Calculated properties

formula  symmetry  case  functional  remark  result
Bi2Cd2ScZr  P-4m2, No. 115  -  DFT-r2SCAN  -  mass per unit volume 8.361 g/cm³; mean nearest-neighbor separation 3.034 Å; average distance d_avg from Sc to the 12 nearest atoms 3.173 Å; average distance d_avg from Zr to the 12 nearest atoms 3.173 Å
V2AgO6  P-1  neutral Ag vacancy, 36-atom cell, from the pure elements  DFT-HSE06  doubtful: it includes the strain energy of another functional's geometry  energy of formation 2.63 eV
RaMg2S3  Immm  (010) surface, 5.2 Å film  DFT-r2SCAN  -  E_vac − E_CBM 2.04 eV
La2Pd6BSn  C2/m  neutral La-on-Pd antisite, 30-atom cell, from the pure elements  PET-OMAD-S (machine-learned potential)  -  energy of formation -0.32 eV
Ag3HgNb6  Amm2, No. 38  -  DFT-r2SCAN  -  ΔEf 0.09 eV atom⁻¹
F6HfMn  R-3, No. 148  lutetium atom occupying a hafnium lattice site (Lu_Hf), 1 in 4  DFT-r2SCAN  doubtful: the cells may differ in a second way, such as a distortion that only some of them made, so their differences needn't come from the stated change  unit-cell edge length a 5.725 Å; unit cell dimension c 14.14 Å; ΔV/V (per-atom volumes) -2.854 %
ZrTiNi2Ge2  P-4m2  -  PBE0  -  computed electronic band gap 1.46 eV
CuIrO4  I4_1md, No. 109  neutral copper on the iridium site (Cu_Ir), 24-atom cell  DFT (LDA)  -  DOS near EF (about ±0.4 eV) 0.705 states/eV per atom